## Li₂RbF₃ [Immm, no. 71]
AM05 results
remark: doubtful: it relaxed to a cell whose proportions differ from the given one's by over 8%
directional harmonic mean hole mass ⟨1/mh*⟩⁻¹: 2.181 m0
G_VRH: 15.92 GPa
modulus of elasticity (Hill average): 42.54 GPa
Hill-averaged Poisson ratio: 0.336

## InNaCs₂Br₂Cl₄ [I4/mmm, no. 139]
PBEsol results
remark: doubtful
directional harmonic mean hole mass ⟨1/mh*⟩⁻¹: 1.351 m0

## La₂Sr₃O₅Te [P4/mmm, no. 123]
M11-L results
directional harmonic mean hole mass ⟨1/mh*⟩⁻¹: 1.139 m0
median energy of optical excitations: 6.246 eV

## TaAl₂AsO₈ [Cmmm, no. 65]
PBEsol results
directional harmonic mean hole mass ⟨1/mh*⟩⁻¹: 1.614 m0
G_VRH: 132.4 GPa
modulus of elasticity (Hill average): 332.0 GPa
Hill-averaged Poisson ratio: 0.253
polycrystalline longitudinal elastic wave velocity vl: 8.004 km s⁻¹

## Na₃TeO₄Cl [P-43m, no. 215]
PBEsol results
remark: doubtful
directional harmonic mean hole mass ⟨1/mh*⟩⁻¹: 2.987 m0

## AuBr [I41/amd]
PBEsol results
directional harmonic mean hole mass ⟨1/mh*⟩⁻¹: 0.393 m0
C11: 20.30 GPa
C12: 9.85 GPa
C13: 13.54 GPa
C33: 35.57 GPa

## FrCs2I2Br [Cm]
PBEsol results
remark: doubtful
directional harmonic mean hole mass ⟨1/mh*⟩⁻¹: 1.456 m0

## TlK₂PO₄ [Imm2, no. 44]
r²SCAN+D3(BJ)-ATM results
remark: doubtful
directional harmonic mean hole mass ⟨1/mh*⟩⁻¹: 1.328 m0

## Ga₂MgGeN₄ [Pmm2, no. 25]
LDA results
directional harmonic mean hole mass ⟨1/mh*⟩⁻¹: 1.230 m0
G_VRH: 94.06 GPa
modulus of elasticity (Hill average): 239.5 GPa
Hill-averaged Poisson ratio: 0.273
polycrystalline longitudinal elastic wave velocity vl: 7.495 km s⁻¹

## LuClI₂ [P2₁/m, no. 11]
r²SCAN+rVV10 results
remark: doubtful
directional harmonic mean hole mass ⟨1/mh*⟩⁻¹: 2.034 m0

## CuNaS [P6₃/mmc, no. 194]
r2SCAN results
directional harmonic mean hole mass ⟨1/mh*⟩⁻¹: 0.299 m0

## PdHf₂Te₃Se₃ [R3, no. 146]
r²SCAN+rVV10 results
remark: doubtful: the gap is so narrow that the bands may be inverted
directional harmonic mean hole mass ⟨1/mh*⟩⁻¹: 0.517 m0

## MgCdZn2O4 [Cmmm]
HSE06 results
remark: doubtful
directional harmonic mean hole mass ⟨1/mh*⟩⁻¹: 0.805 m0

## In2Al5As5P2 [R3m]
r2SCAN results
directional harmonic mean hole mass ⟨1/mh*⟩⁻¹: 0.320 m0

## CuMgNaSe₂ [P2/c, no. 13]
LDA results
remark: doubtful
directional harmonic mean hole mass ⟨1/mh*⟩⁻¹: 0.852 m0

## TaLu₂YO₇ [Cmcm, no. 63]
PBEsol results
directional harmonic mean hole mass ⟨1/mh*⟩⁻¹: 1.607 m0
G_VRH: 98.16 GPa
modulus of elasticity (Hill average): 248.7 GPa
Hill-averaged Poisson ratio: 0.267
polycrystalline longitudinal elastic wave velocity vl: 5.930 km s⁻¹
polycrystalline transverse sound velocity: 3.345 km s⁻¹